Calculated properties

Crystal  Symmetry  Functional  Remark  Energy of mixing from KInS2 and KGaS2 in the Pna21 structure [meV/atom]
K4In3GaS8  No. 1  WC  doubtful: it includes the strain energy of another functional's geometry  2.041